DFT results

With PBEsol ΔSCF on r2SCAN+rVV10 geometries, we obtain for a surface Mo atom (bonded to 10 Mo, and to Si of the adsorbate; level with the adsorbate-free surface's top heavy atom; one of 2 alike) beside intact adsorbed SiF2 on clean (110) surface of molybdenum (surface coverage 0.89 nm⁻²) (remark: its lab check passed, but had no case like this) a Mo 3d5/2 core-level binding energy relative to EF (calibrated against one experimental peak) of 227.55 eV and a XPS chemical shift of Mo 3d5/2 from the substrate component of -0.35 eV.